When Ru(0001) under a methylated silica monolayer that faces it with 2 metal-bound oxygens and 2 hydroxyl groups per Si8O12 cell (simplified model of a low-permittivity dielectric) is calculated with r2SCAN+rVV10 (remark: an idealized interface), the minimum interatomic distance between Ru and H is 2.55 Å, the minimum interatomic distance between Ru and O is 2.15 Å, the minimum interatomic distance between Ru and Si is 3.25 Å, the work function including the monolayer's own dipole is 3.19 eV and the Bader charge of the monolayer per cell is -1.34 e.